First-principles data

| Formula | System | Theory | Remark | Shortest nonbonded F···Ta distance between adsorbate F and surface Ta [Å] |
|---|---|---|---|---|
| octafluorocyclobutane adsorbed on bare θ-TaN(0001), ending in Ta | coverage 1.12 per nm², intact | r²SCAN+rVV10 | the surface is metastable, as it has a lower form; at best metastable, as a reacted form is lower in r2SCAN+rVV10 | 3.29 |